Q: What does HSE06 give for ScBeAlC2 [P3m1]?
A: The bulk modulus in HSE06 is 188 GPa, the shear modulus in HSE06 is 162 GPa and the Young's modulus in HSE06 is 377 GPa.

Q: What does HSE06 give for ScBe3AlC3 [R3m]?
A: The bulk modulus in HSE06 is 192 GPa, the shear modulus in HSE06 is 173 GPa and the Young's modulus in HSE06 is 398 GPa.